Computed values

[r2SCAN] Ga2LuAlO6 (R3, #146), -2% axial strain in the [0001] direction: average electron effective mass = 0.33 mₑ
[r2SCAN] CaZrO3 (P4mm, #99): average electron effective mass = 0.68 mₑ
[PBE+D3] GaSe, free-standing 2D crystal, constrained to the GaTe lattice: average electron effective mass = 0.21 mₑ
[LDA] BaSnS2 (P21/c, #14), (010) plane strained biaxially by +1%: average electron effective mass = 0.35 mₑ